Calculated properties

Q: What does DD-r2SCANH give for MgBeSe2 (space group Cm)?
A: The calculated band-gap energy is 4.30 eV.